gaseous HF, name: hydrogen fluoride / binary-encounter-Bethe (BEB) theory on Hartree-Fock orbitals with an ωB97M-V threshold (remark: not checked against measurements) / electron-impact TICS at 500 eV 1.04 Å² / electron-impact TICS at 1000 eV 0.664 Å²